Simulation summary

DFT (r2SCAN) gives AgScO2 (space group R-3m) a density of 6.13 g/cm3, an energy above the lowest-energy combination of other phases of 117 meV atom⁻¹ and a cohesive energy per atom of 5.51 eV per atom.

DFT (r2SCAN) gives ordered CaSe0.5S0.5 (space group R-3m) a total magnetic moment per atom of 0.00 μB per atom.

r2SCAN+rVV10 gives CdHg2MgSe4 (space group I-42m) a highest principal lattice thermal conductivity (LTC) at 300 K from an r2SCAN phonon BTE calculation of 0.72 W/m-K.

DFT (r2SCAN) predicts that SrW6Br6Cl8 (space group R-3) has an incompressibility of 8 GPa.